First-principles data

- rutile-phase TiO2 with 1 substitutional Zr on the Ti sublattice per 8-formula-unit supercell, (110) film at 0% biaxial strain, space group C2/m, the ideal rutile cell's axes a ≤ b: DFT (LDA) (remark: the same calculation in PBEsol on the r2SCAN+rVV10 structure missed its lab check; for one orientation of the dopants) high-frequency dielectric constant along a 6.93, high-frequency dielectric constant along b 6.93, high-frequency dielectric constant along c 8.22
- short-circuited Mo(110)/Pca2_1-Hf0.5Zr0.5O2(001)/Mo(110) heterostructure, 8 cation planes thick, ordered alloy, bcc Mo strained to fit the film, abrupt single-domain model, polarization counted from cubic fluorite, with 1/6 O added for each outermost cation at its top interface, polarized toward the top interface, at the interface that the polarization points toward: r²SCAN+rVV10 (remark: not checked against measurements) number of contacts from film Hf to electrode Mo, normalized by interface area 15.1 per nm², minimum Hf(film)–Mo(electrode) interatomic distance d_min 2.89 Å, mean contact distance d(Hf_film–Mo_electrode) 3.36 Å
- Ti on Mo's site in free-standing monolayer 2H-MoSe2: r²SCAN+rVV10 stable charge state at midgap Fermi level -1 e
- bare TiN (100) substrate, Si atom (bonded to O and 3 C) of intact adsorbed SiMe3(OEt), coverage 0.86 per nm²: r²SCAN ΔSCF on r²SCAN+rVV10 geometries (remark: its lab check passed, but had no case like this; the hole is probably overscreened in this small cell) Fermi-referenced Si 2p3/2 XPS binding energy calibrated to a single measured peak 102.92 eV
- C-type Dy2O3, point defect P_Dy, on the 8a site with 6 O neighbours at a mean 2.28 Å: hybrid DFT (HSE06) (remark: a further charge may be stable) most positive stable charge state 2 e, lowest thermodynamically stable charge state 0.00 e
- low-density a-InGaZnO4 model with ρ = 5.24 g·cm⁻³, In atom (bonded to 5 O; 3.96 Å from the defect) at an O vacancy holding one H (charge -1; as H on metal; the missing O was bonded to 1 In, 1 Ga and 1 Zn; nearest metals In at 1.5 Å, Ga at 1.7 Å, Zn at 1.9 Å, Zn at 3.4 Å and Zn at 3.4 Å): DFT (r2SCAN) (remark: not checked against measurements; a learned potential made the glass; metals trap two of the electrons, and in HSE06 such forms are almost never as stable as charge +1; without the cell's charged background, about 0.2 eV higher per unit of positive charge; with the core hole its sign may differ) In 1s BE shift (initial state only) vs. mean In BE of the defect-free film -0.43 eV, initial-state In 1s core-level shift (CLS) from the same atom's binding energy in the pristine structure 0.04 eV
- dissociative electron ionisation of an isolated IrH(CO) molecule into IrH⁺, neutral CO and 2 outgoing electrons: ωB97M-V//ωB97X-D3(BJ) (remark: not checked against measurements; includes a large, rough spin-orbit shift) thermodynamic threshold (T = 0 K) 10.90 eV
- gas-phase reaction Te(vinyl)2 → TeH(vinyl) + C2H2: CCSD(T)//PBE0-D3(BJ) (remark: not checked against measurements) ΔrH(298 K) 143.8 kJ/mol
- B2H6 on the bare (111) surface of bixbyite Y2O3, coverage 0.52 per nm², intact: ωB97M-V//r²SCAN+rVV10 (remark: not checked against measurements; at best metastable, as a reacted form is lower in r2SCAN+rVV10) electronic adsorption energy ΔE_ads, exothermic negative -0.66 eV
- rutile GeO2 in P42/mnm, Cu migration by the interstitial mechanism, path: the lowest for long-range travel along one line, charge +2: DFT-PBEsol (remark: the supercell may bias an open shell's anisotropy; not checked against measurements) ΔP_min, lowest principal value of the transition-state elastic dipole tensor less the orientational average of the ground-state one (P > 0 for expansion) -0.8 eV, middle principal value of the elastic dipole difference between the transition state and the orientational average of the ground state, positive for expansion 0.6 eV, maximum eigenvalue of the elastic dipole difference P_saddle − ⟨P_gs⟩, with ⟨ ⟩ the average over orientations (positive = expansive) 0.6 eV
- gaseous Sb(CF3)2, name: bis(trifluoromethyl)antimony: ωB97M-V//ωB97X-D3(BJ) cation energy change on optimisation from the neutral molecule's geometry (cation isomerises) -0.85 eV, anion relaxation energy (E_relaxed − E_neutral geometry) -0.15 eV
- bare platinum(111), reaction HfCl4 → HfCl3* + Cl* at a full inhibitor layer of acetic acid (bound by AcOH → C2H3O2* + ½ H2; 7.2 per nm²), 1.67 nm² cell: optB88-vdW//r²SCAN+rVV10 (remark: not checked against measurements; a higher saddle may lie on the way; from a constrained structure, not a true saddle; includes a rearrangement of the surface; the inhibitors move aside, over an unknown barrier; the top may be a constrained point on the way into the layer) energy of the transition state with respect to the separated reactants 0.07 eV, TS energy on the inhibited surface relative to that on the uninhibited surface, each at its best site 1.30 eV